formula  symmetry  system  method  remark  result
V2GaN  P63/mmc  +1% uniaxial strain along [0001]  CHGNet 0.3.0 (machine-learned potential)  -  mean atomic volume 11.7 Å³ per atom
TiSi  Cmmm, #65  +1.5% biaxial strain in the (001) plane  DFT (PBEsol)  -  mean atomic volume 14.4 Å³ per atom
TlMnZr₂F₁₁  C2/m, #12  -  PBE+U  -  largest local spin magnetic moment μ_spin 4.700 μ_B
Ti₁₂Cd₂TlSn  P6̄m2, #187  -  DFT (PBEsol)  without LO-TO splitting  maximum zone-center phonon frequency (no LO-TO splitting) 259 1/cm
FeGa  Pm-3m  -  DFT (PBEsol)  -  Debye temperature (elastic) 468.6 K
HfNb2MoN4  Cm  -  DFT (PBE)  -  shortest bond length from Mo to its first coordination sphere 2.162 Å; first-shell Mo bond distance (max.) 2.186 Å
ScPb₂TaO₆  Amm2, #38  -  SevenNet-0+D3(BJ) (machine-learned potential)  -  mean atomic volume 13.9 Å³ per atom
Ta3Nb3Br16  Cm  -0.5% biaxial strain in the (001) plane  SevenNet-l3i5+D3(BJ) (machine-learned potential)  -  E_strain 0.500 meV atom⁻¹; mean in-plane stress (negative in compression) -0.640 GPa
KScZr₂O₆  Pmm2, #25  -  r2SCAN meta-GGA  -  mean atomic volume 14.4 Å³ per atom
ZrSnO₄  Cmmm, #65  -  DFT (PBEsol)  -  low-frequency dielectric constant 19.4
Ca₂Ti₂MnO₈  C2/m, #12  +2% biaxial strain in the (001) plane  PET-OMat-S (machine-learned potential)  without LO-TO splitting  maximum zone-center phonon frequency (no LO-TO splitting) 642 1/cm
IrO₂  P4₂/mnm, #136  -  r2SCAN meta-GGA  -  elastic stiffness c33 661.6 GPa; elastic stiffness c44 113.5 GPa; Poisson's ratio (Voigt–Reuss–Hill average) 0.343